Calculated properties

the reaction 3 RhCp(CO)2(g) + 4 SiH3CH3(g) → Rh3Si4(s) + 19/5 CpH(g) + 6 CO(g) + 81/10 H2(g) by CCSD(T) with measured sublimation enthalpies and rev-vdW-DF2's formation energy of the solid -> reaction enthalpy ΔH at T = 298 K -0.32 eV